Simulation summary

Hg<sub>4</sub>BeSe<sub>3</sub>TeS (space group C2, no. 5) by GGA-PBEsol -> BeHg<sub>4</sub>Se<sub>3</sub>Te<sub>2</sub>–BeHg<sub>4</sub>Se<sub>3</sub>S<sub>2</sub> mixing energy (Imm2 endmembers as reference) -0.038 meV per atom
Be2Hg8Se6Te3S (space group C2) by HSE06 hybrid DFT (remark: doubtful: it includes the strain energy of another functional's geometry) -> BeHg<sub>4</sub>Se<sub>3</sub>Te<sub>2</sub>–BeHg<sub>4</sub>Se<sub>3</sub>S<sub>2</sub> mixing energy (Imm2 endmembers as reference) 7.004 meV per atom